Calculated properties

formula; system; functional; remark; quadrupole coupling C_Q of ⁷¹Ga [MHz]; field-gradient asymmetry η
low-density amorphous InGaZnO₄ (5.24 g/cm³); "Ga atom (neighbours O at 1.91, 1.92, 1.95 and 2.12 Å; H at 1.57 Å; nearest metal Zn at 2.89 Å; 1.57 Å from the defect) at an O vacancy holding one H (charge -1; as H on metal; the missing O was bonded to 2 Ga and 1 Zn; nearest metals Zn at 1.5 Å, Ga at 1.7 Å, Ga at 2.1 Å, In at 3.3 Å and In at 3.8 Å)"; LAK on r²SCAN geometries; "such values missed their lab check; a learned potential made the glass; metals trap two of the electrons, and in HSE06 such forms are almost never as stable as charge +1"; -17.3; 0.60